First-principles data

According to Boltzmann equation in PET-MAD (on a structure that the potential relaxed and DFT didn't), Li2NiF6 (P-31m, no. 162) (temperature: 300) has a Λ_50 at 300 K (phonon BTE, MLIP) of 7.4 nm.